Simulation summary

| crystal | functional | remark | ΔE_rxn (species adsorbed separately) [eV] |
|---|---|---|---|
| reaction cyclo[CCCHCHCH]* → CCHCHCHC* on Mo/Si-terminated tetragonal MoSi2(110) | optB88-vdW//rev-vdW-DF2 | not checked against measurements | 0.40 |
| reaction Mo((CH3)3CNH)((CH3)3CN)(NH)* → Mo((CH3)3CN)2(NH)* + H* on Mo/N-terminated β-Mo2N(001) | optB88-vdW//rev-vdW-DF2 | this method puts whole depositions too far uphill | -0.21 |